First-principles data

* orthorhombic Cs2NiO3 (Cmcm): r2SCAN meta-GGA elastic shear modulus 13 GPa, Young's modulus E 34 GPa